{"compound": "lutetium ruthenium boride (LuRu3B2)", "space_group": "No. 191", "system": "r2SCAN-relaxed structure", "method": "LAK + Boltzmann transport with a constant mean free path", "remark": "the same calculation in r2SCAN missed its lab check", "ordinary Hall effect (OHE) coefficient in a weak a-axis magnetic field at 295 K (negative for electrons) [×10⁻¹⁰ m³/C]": 0.131, "low-field ordinary Hall coefficient RH at 295 K for B ∥ c [×10⁻¹⁰ m³/C]": 1.96, "295 K ordinary Hall coeff. (low field, avg. over directions, − for electrons, + for holes) [×10⁻¹⁰ m³/C]": 0.739}
{"compound": "scandium nickel silicide (Sc3NiSi3)", "space_group": "No. 12", "system": "after r2SCAN structural relaxation, unit cell with b < a < c", "method": "PBEsol + Boltzmann transport with a constant relaxation time", "remark": "the same calculation in r2SCAN missed its lab check on Hall coefficients for a constant mean free path", "295 K ordinary Hall coeff. (low field, avg. over directions, − for electrons, + for holes) [×10⁻¹⁰ m³/C]": 3.66}
{"compound": "magnesium platinum phosphide (MgPt5P)", "space_group": "No. 123", "system": "r2SCAN-relaxed structure", "method": "LAK + Boltzmann transport with a constant relaxation time", "remark": "the same calculation in r2SCAN missed its lab check on Hall coefficients for a constant mean free path", "ordinary Hall effect (OHE) coefficient in a weak a-axis magnetic field at 295 K (negative for electrons) [×10⁻¹⁰ m³/C]": 4.71, "low-field ordinary Hall coefficient RH at 295 K for B ∥ c [×10⁻¹⁰ m³/C]": 0.735, "295 K ordinary Hall coeff. (low field, avg. over directions, − for electrons, + for holes) [×10⁻¹⁰ m³/C]": 3.39}
{"compound": "PdSn3 intermetallic", "space_group": "No. 64", "system": "r2SCAN-relaxed structure, b < c < a", "method": "r2SCAN + spin-orbit coupling + Boltzmann transport with a constant relaxation time", "remark": "the same calculation in r2SCAN missed its lab check on Hall coefficients for a constant mean free path", "ordinary Hall effect (OHE) coefficient in a weak a-axis magnetic field at 295 K (negative for electrons) [×10⁻¹⁰ m³/C]": -6.94, "weak-field ordinary Hall coefficient at 295 K with the magnetic field along the b axis [×10⁻¹⁰ m³/C]": 1.27, "low-field ordinary Hall coefficient RH at 295 K for B ∥ c [×10⁻¹⁰ m³/C]": -1.36, "295 K ordinary Hall coeff. (low field, avg. over directions, − for electrons, + for holes) [×10⁻¹⁰ m³/C]": -2.34}